{"formula": "bare Cu(111) as against amorphous SiO₂ with 4.1 × 10¹⁴ OH/cm²", "case": "initial uptake of bis(cyclopentadienyl)cobalt with no inhibitor, precursor partial pressure 10 Pa", "xc": "transition-state theory on optB88-vdW//r²SCAN+rVV10 (no better than guessing on published processes)", "remark": "r2SCAN+rVV10 missed its lab check on sticking probabilities; first steps on ideal surfaces, not a film's selectivity; one patch of a glass that a learned potential made; the slab has a lower form; this approach missed its lab check on selectivity; uptake on Cu(111) may be too high", "base-10 logarithm of the uptake rate on Cu(111) relative to SiO₂ at 150 °C": 2.2, "base-10 logarithm of the uptake rate on Cu(111) relative to SiO₂ at 250 °C": 0.6, "base-10 logarithm of the uptake rate on Cu(111) relative to SiO₂ at 350 °C": -0.5}